Simulation summary

At the r²SCAN with HSE06 band edges level, Si on Sc's site in ScAl7N8 (space group Cm) (an ordered alloy, with the pure elements as reservoirs) (remark: not checked against measurements) shows a formation energy with Fermi level in mid gap of 0.00 eV and a most stable charge with Fermi level in mid gap of 1 e.
At the r²SCAN with HSE06 band edges level, a H-for-O substitution (H(O)) in cubic cerium dioxide (Δμ_i = 0 for all elements, relative to the elemental phases) (remark: not checked against measurements) shows a formation energy with Fermi level in mid gap of 1.33 eV and a most stable charge with Fermi level in mid gap of 3 e.
According to DFT-HSE06, a Pb-for-Zn substitution (Pb(Zn)) in wurtzite zinc(II) oxide (Δμ_i = 0 for all elements, relative to the elemental phases) (remark: not checked against measurements) has a formation energy with Fermi level in mid gap of 2.25 eV, a most stable charge with Fermi level in mid gap of 1 e, a formation energy with Fermi level at valence band top (charge +2) of -0.10 eV, a formation energy with Fermi level at valence band top (charge +1) of 0.98 eV and a formation energy with Fermi level at valence band top (charge 0) of 2.49 eV.
According to r²SCAN with HSE06 band edges, interstitial Zn in HfSiO4 (space group I41/amd) (with the pure elements as reservoirs) (remark: a lower state may be missing; not checked against measurements) has a formation energy with Fermi level in mid gap of 3.27 eV and a most stable charge with Fermi level in mid gap of 2 e.
According to rev-vdW-DF2 with HSE06 band edges, a Bi-for-Se substitution (Bi(Se)) in 2H-tungsten diselenide (Δμ_i = 0 for all elements, relative to the elemental phases) (remark: not checked against measurements) has a formation energy with Fermi level in mid gap of 2.17 eV and a most stable charge with Fermi level in mid gap of -1 e.
At the r²SCAN with HSE06 band edges level, a Li-for-Al substitution (Li(Al)) in alpha-aluminum oxide (Δμ_i = 0 for all elements, relative to the elemental phases) (remark: not checked against measurements) shows a formation energy with Fermi level in mid gap of 2.90 eV and a most stable charge with Fermi level in mid gap of -2 e.
At the rev-vdW-DF2 with HSE06 band edges level, an As-for-Ge substitution (As(Ge)) in alpha-germanium monotelluride (Δμ_i = 0 for all elements, relative to the elemental phases) (remark: not checked against measurements) shows a formation energy with Fermi level in mid gap of 0.70 eV and a most stable charge with Fermi level in mid gap of 1 e.
According to DFT-HSE06, a H-for-As substitution (H(As)) in CuAu-ordered Ga₀.₅Al₀.₅As (space group P-4m2) (ordered compound, μ_i set to the pure elements) (remark: not checked against measurements) has a formation energy with Fermi level in mid gap of 3.41 eV, a most stable charge with Fermi level in mid gap of 0.00 e, a formation energy with Fermi level at valence band top (charge +2) of 1.99 eV, a formation energy with Fermi level at valence band top (charge 0) of 3.41 eV and a formation energy with Fermi level at valence band top (charge -2) of 6.12 eV.